At the PW91 level, NiCoB2 in C2/m shows an electronic density of states near the Fermi level (within about 0.2 eV) of 0.479 states/eV per atom.